In the lab, PbSe (Fm-3m) shows an electron affinity of 4.2 eV. At the PBE level, the (110) surface of rock-salt PbSe in Fm-3m (8.8 Å film) shows an EA of 3.56 eV.
At the PBEsol level, the (100) surface of SrCuZnGe2 in I-4m2 (4.2 Å film) shows an electron work function of 3.68 eV.
At the r2SCAN level, the β-NiH (110) surface (11.7-Å-thick slab) shows a calculated E_gap of 0.00 eV.
In the lab, Si0.5Ge0.5 (alloy, amorphous) shows an optical gap of 1.43 eV (film, hydrogenated a-Si,Ge:H, about 50 at.% Ge, magnetron sputtered, Tauc plot). According to B3LYP, zinc-blende Si₀.₅Ge₀.₅ has a calculated largest spacing between adjacent energy levels near the Fermi level of 1.781 eV and a calculated E_gap (HOMO-LUMO) of 1.781 eV.
According to PBEsol, the ordered HfGe₀.₅Si₁.₅ (100) surface in C2, no. 5 (4.4-Å-thick slab) has a mean density of states in a window of roughly ±0.2 eV centred on EF of 0.567 states/eV per atom.
At the revTPSS level, NiPt3GeSi3 in Pm (remark: doubtful: it includes the strain energy of another functional's geometry) shows a ΔHf of -0.60 eV atom⁻¹.
At the PBEsol level, Al₅InP₆ in Cm, no. 8 shows a lattice parameter a of 6.777 Å, a cell length b of 11.74 Å, a c-axis length of 6.777 Å, a ρ_calc of 2.845 g cm⁻³, an average nearest-neighbor distance ⟨dNN⟩ of 2.376 Å and a β (conventional cell) of 109.5 degrees.
According to PBE, neutral antisite Si on the Au sublattice (Si_{Au}) in LaAu₂Si₂ in I4/mmm, no. 139 (supercell size: 25 atoms) has a mean density of states in a window of roughly ±0.4 eV centred on EF of 0.304 states/eV per atom.
At the PBE level, ordered PdSi₀.₂₅Ge₀.₇₅ in P2₁/m, no. 11 shows a ΔHf of -0.42 eV atom⁻¹.
As measured, bulk CsCl (Pm-3m) has a band gap of 8.3 eV. According to HSE06@PBE, the B1 CsCl (001) surface (6.9-Å-thick slab) has a calculated minimum vertical band gap of 5.897 eV.
At the PBEsol level, a film, in (100) orientation, of TaAl₃ (with a thickness of about 8 Å) shows an electron work function of 4.18 eV.
Experiment gives bulk AlAs (F-43m) a band gap of 2.17 eV (298 K). At the HSE06 level, the (11-20) surface of wurtzite AlAs in P63mc (4.0 Å film) shows a calculated E_gap of 2.74 eV.